DFT results

formula	system	method	remark	result
wurtzite Al$_{0.67}$Sc$_{0.33}$N alloyed with Zn at 2.08% of the metal sites and O at 2.08% of the non-metal sites	stress-free, single Al$_{31}$Sc$_{16}$ZnN$_{47}$O special quasirandom structure, collective polarization reversal through the hexagonal-BN-like intermediate	DFT-r2SCAN	not checked against measurements	transition-state energy for polarization switching, relative to the initial polar state 89.8 meV per formula unit; energy of the switched state relative to the initial state, with the dopant sites unchanged 5.8 meV per formula unit
ferroelectric orthorhombic HfO$_{2}$ (space group Pca21) with 3.12% of the anion sites occupied by Se	polarization flipped uniformly in a stress-free Hf$_{32}$O$_{62}$Se$_{2}$ cell, Pbcm route with oxygen moving to the other side of the cation planes	r2SCAN+rVV10	-	mean anion displacement relative to the cations 0.598 angstrom; effective anion charge averaged over the switching path -2.07 e